Calculated properties

## H/Si(001)-(2×1) with one subsurface C atom under the active site, reaction H(g) + H* → H2(g) (abstraction by a radical) at a surface Si atom, 2.36 nm² surface cell
RPBE//r²SCAN+rVV10 results
remark: not checked against measurements
adsorption energy before reaction (negative if bound): 0.09 eV
reaction energy (from the separated reactants to the separated products): -1.16 eV
reaction energy (from the separated reactants to the adsorbed products, before desorption): -1.14 eV
desorption energy of the gaseous product: -0.02 eV

## hydroxylated wurtzite ZnO(0001), with 5.6 bridging OH per nm², reaction O-ZnEt* + O3 → O-Zn(OOOEt)* (oxidant's insertion; following O-H* + ZnEt2 → O-ZnEt* + C2H6; the grafted Zn is bonded to one O and one OH of the surface), 1.08 nm² cell
RPBE//r²SCAN+rVV10 results
remark: not checked against measurements; an electron probably moves on adsorption; its electronic state is in doubt; the polar slab has an unscreened field; the surface has already gained unpaired spins
adsorption energy before reaction (negative if bound): -0.58 eV

## Si0.5Ge0.5(100) 2×1 with a single Cl bonded to each dimer atom, etch step (*Si)2GeCl2 + HCl(g) → (*Si)GeCl3 + *SiH (HCl breaking the Ge-Si back bond; once the site has reacted with 1 Cl2), starting geometry around one Ge atom: Ge-Cl bonds of 2.14 and 2.24 Å, Ge-Si bonds of 2.37 and 2.46 Å, in a cell of 1.22 nm²
r²SCAN+rVV10 results
remark: not checked against measurements; includes the strain of a crowded layer; one random arrangement of the alloy
adsorption energy before reaction (negative if bound): -0.19 eV
reaction energy (from the separated reactants to the product): -0.85 eV

## amorphous SiO2 with 4.1 OH/nm², reaction O-H* + SiH(NMe2)3 → O-SiH(NMe2)2* + HNMe2 (first ligand exchange), 1.45 nm² surface cell
rev-vdW-DF2//r²SCAN+rVV10 results
remark: not checked against measurements; one patch of a glass that a learned potential made
adsorption energy before reaction (negative if bound): -1.20 eV
reaction energy (from the separated reactants to the separated products): -0.92 eV
reaction energy (from the separated reactants to the separated products, at the best site found): -1.33 eV
reaction energy (from the separated reactants to the adsorbed products, before desorption): -1.13 eV
desorption energy of the gaseous product: 0.21 eV